We ran LAK on NbV (space group Cmmm) (-2.4% biaxial strain in the (010) plane) and found that its volume is 16.1 Å³ per atom.
We ran DFT-PBEsol on AsBaHg2P (space group P4mm, no. 99) (same cell size and shape as BaSn2PAs) and found that its calculated band gap is 0.00 eV.
We ran r2SCAN+rVV10 on B2 nickel monoaluminide (P = 1.5 GPa) and found that its density of states within about 0.2 eV of the Fermi level is 0.398 states/eV per atom and its mean Fermi velocity is 7.209 10⁵ m/s.
We ran HSE06@PBE on C4HfSi3 (space group P3m1, no. 156) (P = 20 GPa) and found that its calculated smallest direct gap is 2.070 eV.
We ran DFT-PBEsol on rutile NbO2 (space group P42/mnm) and found that its density of states within about 0.2 eV of the Fermi level is 0.497 states/eV per atom and its energy relative to the C2/m structure is -14.53 meV/atom.
We ran revTPSS on rock-salt ZrN (space group Fm-3m) (remark: without LO-TO splitting) and found that its highest zone-center phonon frequency is 502 cm⁻¹.
When AsBrCaMg (space group Pmm2, no. 25) is calculated with DFT-PBE (remark: doubtful: it relaxed to a cell whose proportions differ from the given one's by over 8%), the formation energy is -1.07 eV per atom.
When AgAsBr2Sn2 (space group P-6m2, no. 187) is calculated with DFT-PBEsol, the density of states within about 0.2 eV of the Fermi level is 0.132 states/eV per atom.
We ran vdW-DF-cx on Mg4O5Zn (space group R-3m, no. 166) and found that its mean electron effective mass is 0.35 electron masses.
When Ag5Ba2GdSe6 (space group C2/m, no. 12) is calculated with PBE+U, the lattice constant a is 14.53 Å, the lattice constant b is 4.395 Å, the lattice constant c is 11.61 Å and the β of the conventional cell is 94.10 °.
When Be2CLi2Te (space group P4mm, no. 99) (P = 20 GPa) is calculated with r2SCAN+D3(BJ), the calculated band gap is 0.00 eV.
When CdCuO4Sn2 (space group Pmm2, no. 25) (P = 6 GPa) is calculated with DFT (LDA), the density of states within about 0.2 eV of the Fermi level is 0.437 states/eV per atom.